Computed values

According to r2SCAN, interstitial N in C (Fd-3m) (neutral, 1 unpaired electron) has a distance from N to C (the nearest C) of 1.27 Å, a stretching force constant between N and C (the nearest C) of 65.3 eV/Å², a distance from N to C (the 2nd to 3rd nearest C) of 1.38 Å and a stretching force constant between N and C (the 2nd to 3rd nearest C) of 29.6 eV/Å².